methylated amorphous SiO₂ with 2.8 Si-CH₃/nm² and 1.4 OH/nm² (model of SiOCH), reaction [C4H10O3Si]H* + RuO4 → [C4H10O3Si]ORuO2(OH)* at a full inhibitor layer of butyltrihydroxysilane (bound by Si(nBu)(OH)3 → SiC4H11O3* + H*; 2.8 per nm²), lateral cell area 1.45 nm², under 10 Pa of gas
functional: transition-state theory on optB88-vdW//r²SCAN+rVV10
remark: not checked against measurements; an unconfirmed saddle; one patch of a glass that a learned potential made; the product can fall back, so it assumes a further step that takes 1 s; the slab may have a lower form; with estimated vibrations
log10 of the site-normalised net rate (s⁻¹) at 150 °C, parallel reactions not considered: -4.0
log10 of the site-normalised net rate (s⁻¹) at 250 °C, parallel reactions not considered: -5.4
log10 of the site-normalised net rate (s⁻¹) at 350 °C, parallel reactions not considered: -6.6

amorphous MoO₃ with 4.1 OH/nm² (model of the native oxide on Mo), reaction O-H* + MoO2(acac)2 → O-MoO(OH)(acac)2* (MoO2(acac)2 = bis(acetylacetonato)dioxomolybdenum), lateral cell area 1.46 nm², under 10 Pa of gas
functional: transition-state theory on rev-vdW-DF2//r²SCAN+rVV10
remark: this method missed its lab check on sticking probabilities; an upper limit; from a constrained structure, not a true saddle; one patch of a glass that a learned potential made; the product can fall back, so it assumes a further step that takes 1 s; with estimated vibrations
log10 of the site-normalised net rate (s⁻¹) at 150 °C, parallel reactions not considered: -14.5
log10 of the site-normalised net rate (s⁻¹) at 250 °C, parallel reactions not considered: -13.0
log10 of the site-normalised net rate (s⁻¹) at 350 °C, parallel reactions not considered: -13.7
log10 of the site-normalised net rate (s⁻¹) at 450 °C, parallel reactions not considered: -14.1

OH-terminated amorphous Al₂O₃ (7.2 OH nm⁻²), reaction [C6H13S]* + Mo(CO)6 → [C6H13S]Mo(CO)5* + CO at a full inhibitor layer of hexanethiol (bound by HexSH + OH* → C6H13S* + H2O; 4.5 per nm²), less one molecule per cell,, lateral cell area 1.11 nm², under 10 Pa of gas
functional: transition-state theory on rev-vdW-DF2//r²SCAN+rVV10
remark: not checked against measurements; one patch of a glass that a learned potential made; the slab has a lower form; with estimated vibrations
log10 of the site-normalised net rate (s⁻¹) at 150 °C, parallel reactions not considered: -26.4
log10 of the site-normalised net rate (s⁻¹) at 250 °C, parallel reactions not considered: -21.4
log10 of the site-normalised net rate (s⁻¹) at 350 °C, parallel reactions not considered: -18.0

O-terminated TiN(111) with 1 ML O on the sites of the next N layer and H on 1/3 of the O atoms, reaction O-H* + TiCl4 → O-TiCl3* + HCl, lateral cell area 0.93 nm², under 10 Pa of gas
functional: transition-state theory on r²SCAN+rVV10
remark: this method missed its lab check on sticking probabilities; a structure isn't fully relaxed
log10 of the site-normalised net rate (s⁻¹) at 150 °C, parallel reactions not considered: 4.1
log10 of the site-normalised net rate (s⁻¹) at 250 °C, parallel reactions not considered: 3.5
log10 of the site-normalised net rate (s⁻¹) at 350 °C, parallel reactions not considered: 3.1
log10 of the site-normalised net rate (s⁻¹) at 450 °C, parallel reactions not considered: 2.7